Computed values

gas-phase reaction FeCpH(CO)2 → FeH(CO)2 + Cp / CCSD(T)//PBE0-D3(BJ) (remark: not checked against measurements; a ground state's spin is unsure; a large T1 diagnostic) / reaction enthalpy for bond cleavage at 298 K 491.3 kJ mol⁻¹
gas-phase reaction BiMe2(SiMe3) → BiMe2 + SiMe3 / r2SCAN-D4//PBE0-D3(BJ) (remark: not checked against measurements) / reaction enthalpy for bond cleavage at 298 K 208.1 kJ mol⁻¹
gas-phase reaction Al(guan)3 → Al(guan)2 + guan, guan: N,N'-diisopropyl-2-dimethylamidoguanidinato / ωB97M-V//PBE0-D3(BJ) (remark: not checked against measurements) / reaction enthalpy for bond cleavage at 298 K 467.3 kJ mol⁻¹ / G(products) − G(reactants) at 298 K and 1 bar 387 kJ mol⁻¹ / G(products) − G(reactants) at 500 K and 1 bar 334 kJ mol⁻¹ / G(products) − G(reactants) at 700 K and 1 bar 283 kJ mol⁻¹
gas-phase reaction Al(NMe2)(OiPr)2 → Al(NMe2)(OiPr) + OiPr / CCSD(T)//PBE0-D3(BJ) (remark: not checked against measurements) / reaction enthalpy for bond cleavage at 298 K 490.9 kJ mol⁻¹
gas-phase reaction Nb(vinyl)Cl4 → NbCl4 + vinyl / ωB97M(2)//PBE0-D3(BJ) (remark: not checked against measurements) / reaction enthalpy for bond cleavage at 298 K 202.5 kJ mol⁻¹
gas-phase reaction PCl2(NHMe) → PCl2 + NHMe / PBE0-D3(BJ) (remark: not checked against measurements) / reaction enthalpy for bond cleavage at 298 K 311.5 kJ mol⁻¹ / entropy change of the reaction at 298 K and 1 bar 173 J/(mol K)
gas-phase reaction FeCpH(CO)2 → FeCp(CO)2 + H / ωB97M(2)//PBE0-D3(BJ) (remark: not checked against measurements; far from the other functionals) / reaction enthalpy for bond cleavage at 298 K 321.4 kJ mol⁻¹